Computed values

Compound; Space group; Theory; Result
BaRh₆Ge₃Si; #187; r2SCAN; "imaginary part of the interband dielectric function at 3 eV 14; imaginary part of the interband dielectric function at 5 eV 7.9"
NH4Te2·NH3; P1; r²SCAN+rVV10; "imaginary part of the interband dielectric function at 0.5 eV 0.38; imaginary part of the interband dielectric function at 0.75 eV 0.42; imaginary part of the interband dielectric function at 1 eV 0.31; imaginary part of the interband dielectric function at 1.25 eV 0.18; imaginary part of the interband dielectric function at 1.5 eV 0.65; imaginary part of the interband dielectric function at 2 eV 1.5"